Calculated properties

| Formula | Space group | Case | Theory | Remark | Result |
|---|---|---|---|---|---|
| GaIn2As3 | Cmc21 | - | GW (G0W0@r²SCAN) | - | theoretical smallest direct gap 0.602 eV |
| MoTi4C5 | R-3m | N replacing C (site 1 of 3), 1 in 20 | BEEF-vdW | doubtful: it includes the strain energy of another functional's geometry | substitution energy -1.8 eV |
| AlNi2Pt6 | - | thin film exposing the (001) face, about 8 Å thick (on the ordered crystal's own axes) | GGA-PBEsol | - | density of states within about 0.2 eV of the Fermi level 1.347 states/eV per atom; largest spin moment on one atom 0.000 μB |
| LiNbO3-type ZnTiO3 | R3c | Ru substituting for Zn, 1 in 8 | r²SCAN | - | substitution energy 2.2 eV |
| PdRhO2 | R-3m | neutral Rh antisite on the Pd site, 28-atom cell | HSE12s | - | density of states within about 0.4 eV of the Fermi level 0.087 states/eV per atom |
| B20 CoSi | P213 | - | WC | - | theoretical gap between filled and empty levels 0.000 eV |
| NbTa2Si2(100) slab | P4/mbm | 10.0 Å film | r²SCAN | - | mean distance to the nearest neighbour 2.532 Å; distance between the film's outermost nuclei 8.564 Å; shortest distance between two atoms 2.423 Å |
| AgNbZr2(110) slab | P4/mmm | 9.6 Å film | r²SCAN | doubtful | density of states within about 0.2 eV of the Fermi level 1.162 states/eV per atom |